Calculated properties

InGa5S6, two-dimensional crystal by DFT-PBE (remark: doubtful) => E_vac − E_CBM 4.08 eV
YPaO4 [I4_1/amd], (110) facet, thickness t = 5.7 Å by DFT-PBEsol => E_vac − E_CBM 1.71 eV
Ga2AsSb [P3m1], (11-20) facet, thickness t = 8.3 Å by DFT-r2SCAN => E_vac − E_CBM 3.83 eV
beta-gallium selenide [P6_3/mmc], two-dimensional crystal, 4-layer by DFT-HSE06 => E_vac − E_CBM 3.68 eV [expt.: GaSe (phase not stated): electron affinity = 3.35 eV]
AlBN2 [P3m1], (11-20) surface, 5.7 Å film by DFT (LDA) => E_vac − E_CBM 2.89 eV
rock-salt magnesium telluride, (110) facet, thickness t = 8.4 Å by DFT-PBEsol => E_vac − E_CBM 3.96 eV
W2MoS6 [Cm], two-dimensional crystal, 2-layer by HSE06@PBE (remark: doubtful) => E_vac − E_CBM 3.77 eV
BiSbTe3, two-dimensional crystal by DFT-HSE06 => E_vac − E_CBM 4.19 eV
In2GaAsSb2 [Imm2], (010) surface, 20.2 Å film by PBE+D3 (remark: doubtful: the k-points may have missed a band edge, or a crossing of bands) => E_vac − E_CBM 4.49 eV
Ca3BN3 [P4/mmm], (110) surface, 10.1 Å film by DFT-PBE => E_vac − E_CBM 2.04 eV
Cs2SnI6 [Fm-3m], (111) surface, 13.9 Å film by PBE0@PBE => E_vac − E_CBM 4.87 eV
1T-SnSe2 [P-3m1], sheet, 4 layers by PBE+D3(BJ) => E_vac − E_CBM 5.29 eV [expt.: SnSe2 (P-3m1): electron affinity = 5.18 eV (n-type)]